{"formula": "U3ZrN4S2", "sg": "P-3m1", "xc": "the free ion's multiplets", "free f ion's effective moment at 300 K [μB]": 3.7}
{"formula": "EuCN2", "sg": "Pnnm", "xc": "the free ion's multiplets", "free f ion's effective moment at 300 K [μB]": 7.9}
{"formula": "YbY2O4Cl", "sg": "P4/mmm", "xc": "the free ion's multiplets", "free f ion's effective moment at 300 K [μB]": 4.5}
{"formula": "SmAu2Ge2", "sg": "I4/mmm", "xc": "the free ion's multiplets", "free f ion's effective moment at 300 K [μB]": 1.6}
{"formula": "Ba3Tm2O6", "sg": "R-3c", "xc": "the free ion's multiplets", "free f ion's effective moment at 300 K [μB]": 7.6}
{"formula": "YbSBr", "sg": "Pmmn", "xc": "the free ion's multiplets", "free f ion's effective moment at 300 K [μB]": 4.5}
{"formula": "La2Sm3CuBi3", "sg": "P6_3/mcm", "xc": "the free ion's multiplets", "free f ion's effective moment at 300 K [μB]": 1.6}
{"formula": "EuAc3O4Se2", "sg": "P3m1", "xc": "the free ion's multiplets", "free f ion's effective moment at 300 K [μB]": 3.1}
{"formula": "CeMgGa", "sg": "P-62m", "xc": "the free ion's multiplets", "free f ion's effective moment at 300 K [μB]": 2.6}
{"formula": "EuAl(BO3)2", "sg": "R-3", "xc": "the free ion's multiplets", "free f ion's effective moment at 300 K [μB]": 3.1}
{"formula": "UPdAs", "sg": "P63/mmc", "xc": "the free ion's multiplets", "free f ion's effective moment at 300 K [μB]": 3.8}
{"formula": "YbSbO4", "sg": "P2/c", "xc": "the free ion's multiplets", "free f ion's effective moment at 300 K [μB]": 4.5}
{"formula": "NaEu2SbO6", "sg": "R3", "xc": "the free ion's multiplets", "free f ion's effective moment at 300 K [μB]": 3.1}
{"formula": "EuAlSiN3", "sg": "P2_1", "xc": "the free ion's multiplets", "free f ion's effective moment at 300 K [μB]": 7.9}
{"formula": "BiCmBr6", "sg": "R3", "xc": "the free ion's multiplets", "free f ion's effective moment at 300 K [μB]": 7.7}
{"formula": "UHf2ZrN4", "sg": "R-3m", "xc": "the free ion's multiplets", "free f ion's effective moment at 300 K [μB]": 3.7}
{"formula": "Be4UN4", "sg": "I4/m", "xc": "the free ion's multiplets", "free f ion's effective moment at 300 K [μB]": 3.7}
{"formula": "EuCO3", "sg": "R3m", "xc": "the free ion's multiplets", "free f ion's effective moment at 300 K [μB]": 7.9}
{"formula": "CmTa4C5", "sg": "C2/m", "xc": "the free ion's multiplets", "free f ion's effective moment at 300 K [μB]": 7.7}
{"formula": "LiEuCl3", "sg": "R3c", "xc": "the free ion's multiplets", "free f ion's effective moment at 300 K [μB]": 7.9}
{"formula": "Sm3MgC", "sg": "Pm-3m", "xc": "the free ion's multiplets", "free f ion's effective moment at 300 K [μB]": 1.6}
{"formula": "Sm3ZrBi5", "sg": "P6_3/mcm", "xc": "the free ion's multiplets", "free f ion's effective moment at 300 K [μB]": 1.6}
{"formula": "EuBO3", "sg": "P2_12_12_1", "xc": "the free ion's multiplets", "free f ion's effective moment at 300 K [μB]": 3.1}
{"formula": "Rb2NaGdCl6", "sg": "P2_1/c", "xc": "the free ion's multiplets", "free f ion's effective moment at 300 K [μB]": 7.9}